interstitial O2 in low-density a-InGaZnO4 (5.24 g/cm³) (at the edge of a void, where it stays an S = 1 O2 molecule at net charge 0, neither O attached to a metal atom) was studied in HSE06 (remark: a learned potential made the glass; not checked against measurements, and a related check on crystals missed; one site in one model; includes a lasting rearrangement of the glass), where its effective correlation energy U equals 0.28 eV. interstitial H near the interface between nitrided SiO2 and the polar faces of 4H-SiC (1.5 Å into the amorphous SiO2 from interface 1, the Si face, (0001), of 4H-SiC against nitrided SiO2, bonded to 1 C at charge +2, bonded to 1 C at charge -1) was studied in TASK (remark: one site in one model; includes a wider rearrangement of the stack; not converged with the cell's size; the same calculation in HSE06 missed its lab check), where its effective correlation energy U (charge +1) equals 1.68 eV and its effective correlation energy U (charge 0) equals 1.37 eV.